Computed values

At the vdW-DF-cx level, WSe3 (space group Pm-3m) (biaxially strained by +2.4% in the (001) plane) shows a theoretical Eg of 0.0 eV. Measurements on unstrained InSe (phase not stated) find a band gap of 1.3 eV (298 K, direct, bulk). According to HSE06+D3(BJ), monoclinic InSe (space group C2/m) (+1.12% shear strain between [010] and [100]) has a theoretical Eg of 1.4 eV. At the GLLB-SC level, AlB2N3 (space group I-4m2) (+1% biaxial strain in the (001) plane) shows a theoretical Eg of 5.4 eV. At the MS-B86bl level, AgTeF6 (space group Fm-3m) (+2.4% biaxial strain in the (111) plane, other dimensions held) shows a theoretical Eg of 0.0 eV.